DFT results

## a-InGaZnO₄ (cooling rate 3 K/ps), Zn atom (bonded to 5 O; 2.37 Å from the defect) at interstitial H (charge +1; as a hydroxyl; nearest metals Zn at 2.4 Å, Zn at 2.4 Å, In at 2.5 Å, Ga at 2.6 Å and Ga at 2.9 Å)
LAK on r2SCAN geometries results
remark: such values missed their lab check; a learned potential made the glass; includes a lasting rearrangement of the glass
C_Q (e²qQ/h) of ⁶⁷Zn: -19.4 MHz